Simulation summary

dissociation of adsorbed CH3 into CH2* and H* on Al-terminated RuAl(100) | rev-vdW-DF2 | length of the breaking C-H bond in the transition state: 1.45 Å | imaginary frequency of the transition state (magnitude, rigid slab): 1394 1/cm | total net Bader charge of the adsorbed species in the TS geometry: -1.24 e | E_ZPE(TS) − E_ZPE(IS): -0.17 eV
surface reaction CH2C(O)CHCCHC* + O* ⟶ CHC(O)CHCCHC* + OH* on the Ru(0001) slab | rev-vdW-DF2 | length of the breaking C-H bond in the transition state: 1.57 Å | d(H–O) at the transition state for the incipient bond: 1.26 Å | imaginary frequency of the transition state (magnitude, rigid slab): 1570 1/cm | total net Bader charge of the adsorbed species in the TS geometry: -2.12 e | E_ZPE(TS) − E_ZPE(IS): -0.18 eV
(CH3)2NNH2* → CH3N(CH2)NH2* + H* on Ir(111) precovered with 11.6 F/nm², 1.03 nm² of surface per periodic cell | rev-vdW-DF2 | length of the breaking C-H bond in the transition state: 1.46 Å | imaginary frequency of the transition state (magnitude, rigid slab): 557 1/cm | total net Bader charge of the adsorbed species in the TS geometry: 0.72 e | E_ZPE(TS) − E_ZPE(IS): -0.12 eV
reaction Rh(C2H4)2(Cp)* → Rh(cyclo[CCHCHCHCH])(C2H4)2* + H* on Rh(111) precovered with 1.9 (Cp) per nm², 1.57 nm² of surface per periodic cell | rev-vdW-DF2 | length of the breaking C-H bond in the transition state: 1.51 Å | imaginary frequency of the transition state (magnitude, rigid slab): 733 1/cm | total net Bader charge of the adsorbed species in the TS geometry: -0.12 e | E_ZPE(TS) − E_ZPE(IS): -0.10 eV